Simulation summary

With PET-OMat-S (machine-learned potential), we obtain for Al2InGaO6 (P-6m2) a volume of 11.2 Å³ per atom. With DFT (r2SCAN), we obtain for VWC2 (Pmm2) (under biaxial strain of -1.5% in the (001) plane) a unit-cell edge length a of 2.724 Å, a unit cell dimension b of 2.831 Å, a c of 5.026 Å, a density of 11.09 g/cm^3, a mean nearest-neighbour (NN) spacing of 2.134 Å and a shortest center-to-vertex distance in the W coordination polyhedron of 2.162 Å.